CdHgCl2Br2 [#11], ordered, space group P21/m, 67% unlike pairs by r2SCAN meta-GGA (remark: doubtful: it includes the strain energy of another functional's geometry) -> total energy with respect to the P21/m configuration with 0% unlike-atom pairs 0.414 meV atom⁻¹
WMoO6 [#11], ordered, space group P21/m, 33% unlike pairs by DFT-LDA (remark: doubtful: it includes the strain energy of another functional's geometry) -> total energy with respect to the P21/m configuration with 0% unlike-atom pairs -0.241 meV atom⁻¹